DFT results

At the HSE level, cubic RuNiAl2 (#225) shows a calculated band gap of 0.00 eV.
At the TPSS level, Pt5Mg (P4/mmm) (on the lattice of Pt5Ag) shows a calculated band gap of 0.00 eV.
According to r²SCAN, rhombohedral TiAlH6 (#148) (remark: doubtful: it relaxed to a cell whose proportions differ from the given one's by over 8%) has a calculated band gap of 0.00 eV.
At the HSE level, cubic Be3ZnSe4 (#215) (P = 7.5 GPa) shows a calculated band gap of 3.38 eV.
According to DFT-LDA, orthorhombic Cd2HgS2Te (#44) ((010) biaxial strain, ε∥ = +3%, ε⊥ = 0) has a calculated band gap of 0.00 eV.
According to HSE, monoclinic ordered Li0.2K0.4Rb0.4F (#12) has a calculated band gap of 7.76 eV.
At the GGA-PBEsol level, tetragonal Ge2Si (#140) shows a calculated band gap of 0.00 eV.
At the HSE level, cubic AgSc2Au (#225) (at the lattice parameters of MgSc2Au) shows a calculated band gap of 0.00 eV.
According to HSE, tetragonal ScTiSi (#129) has a calculated band gap of 0.00 eV.
According to HSE, trigonal BaTiV2O8 (#164) has a calculated band gap of 3.80 eV.
According to HSE, orthorhombic InGa2N2As (#44) (biaxially strained by +1.5% in the (001) plane) has a calculated band gap of 0.00 eV.
According to GGA-PBEsol, monoclinic Cd2PdPtH8 (#12) (at the lattice parameters of Ca2PdPtH8) has a calculated band gap of 0.78 eV.
According to r2SCAN+SOC, monoclinic Ti8LiPtCu2 (#12) has a calculated band gap of 0.00 eV.
At the HSE level, orthorhombic ordered BeTe0.75Se0.25 (#38) (biaxially strained by +3% in the (010) plane) shows a calculated band gap of 2.31 eV.
At the HSE level, Li5H4F (C2/m) shows a calculated band gap of 5.17 eV.
According to optPBE-vdW, Ba3Hf3Sb2P4 (P-1) has a calculated band gap of 0.00 eV.